Simulation summary

Q: What does r²SCAN give for a Si dangling bond (backed by three N) with Sb in place of the Si near the interface of Si3N4 on the polar faces of Al0.25Ga0.75N (5.1 Å into the amorphous Si3N4 from interface 2, the N face, (000-1), of Al0.25Ga0.75N against Si3N4) (remark: one site in one model; shallow levels aren't counted; its depth differs with its charge)?
A: The charge state with minimum formation energy at the Al0.25Ga0.75N VBM is 1 e and the most stable defect charge when the Fermi energy is at the bottom of the Al0.25Ga0.75N conduction band is -1 e.

Q: What does TASK give for an interstitial O atom near the interface of Al2O3 with Al0.25Ga0.75N(0001) (4.8 Å into the Al0.25Ga0.75N from interface 1, the Ga face, (0001), of Al0.25Ga0.75N against Al2O3, bonded to 2 Al + 2 Ga at charge +2, bonded to 3 Al at charge -2) (remark: one site in one model; shallow levels aren't counted; includes a wider rearrangement of the stack; the defect moves or rebonds away from this site)?
A: The charge state with minimum formation energy at the Al0.25Ga0.75N VBM is 2 e and the most stable defect charge when the Fermi energy is at the bottom of the Al0.25Ga0.75N conduction band is -2 e.

Q: What does HSE06 give for the N_O substitutional defect near the SiO2/Al0.25Ga0.75N interface, polar-face model (5.6 Å into amorphous SiO2 from interface 1 (metal-polar Al0.25Ga0.75N(0001)/SiO2), site bonded to 2 Si) (remark: one site in one model; shallow levels aren't counted)?
A: The charge state with minimum formation energy at the Al0.25Ga0.75N VBM is 1 e and the most stable defect charge when the Fermi energy is at the bottom of the Al0.25Ga0.75N conduction band is -1 e.